Calculated properties

GaN, layered hexagonal, buckling suppressed by constraint, Sc dopant on 50% of cation sites (ε_xx = ε_yy = -2% referred to the wurtzite phase's (0001) plane, one SQS realization, Ga24Sc24N48) was studied in DFT (LDA) (remark: not checked against measurements), where its energy relative to the wz film equals 264.8 meV per formula unit.